Calculated properties

MACE-MPA-0+D3(BJ) (machine-learned potential) gives NaO₇S₂Ta [Cmcm] a Hill shear modulus of 26.57 GPa, a VRH-averaged elastic modulus E of 64.10 GPa and a VRH Poisson's ratio of 0.206.
EAM (force field) predicts that MoNiW₂ [Fm3̄m] has a Hill shear modulus of 113.1 GPa, a VRH-averaged elastic modulus E of 297.4 GPa, an elastic stiffness coefficient c11 of 400.8 GPa, an elastic stiffness coefficient c12 of 201.0 GPa, an elastic stiffness coefficient c44 of 122.9 GPa and a VRH Poisson's ratio of 0.315.
PET-OMat-S (machine-learned potential) gives MgSSe₄Zn₄ [I4̄m2] (lattice parameters set to CdZn₄SSe₄ values) a Hill shear modulus of 25.04 GPa, a VRH-averaged elastic modulus E of 64.40 GPa, an elastic stiffness coefficient c11 of 90.47 GPa, an elastic stiffness coefficient c12 of 20.10 GPa, an elastic stiffness coefficient c13 of 39.07 GPa and an elastic stiffness coefficient c33 of 73.65 GPa.
PET-OMat-S (machine-learned potential) predicts that AgHf₃Sb₂Zr₃ [P6̄2m] has a Hill shear modulus of 43.42 GPa, a VRH-averaged elastic modulus E of 115.5 GPa, an elastic stiffness coefficient c11 of 190.0 GPa, an elastic stiffness coefficient c12 of 76.61 GPa, an elastic stiffness coefficient c13 of 102.3 GPa and an elastic stiffness coefficient c33 of 112.4 GPa.